{"formula": "clean Al(111)", "case": "surface Al atom (bonded to 6 Al, and to N of the adsorbate; 0.4 Å above the adsorbate-free surface's top heavy atom; one of 3 alike) beside reacted Sn(NMe2)4 (split into C6H18N3Sn (on Al) and C2H6N (on Al)), coverage 0.91 × 10¹⁴ cm⁻²", "xc": "PBEsol ΔSCF on r²SCAN+rVV10 geometries", "remark": "its lab check passed, but had no case like this; other products may be lower", "Al 2p3/2 core-level binding energy (CLBE, Fermi-level reference, aligned to one measured peak) [eV]": 72.85, "XPS chemical shift of Al 2p3/2 from the substrate component [eV]": 0.21}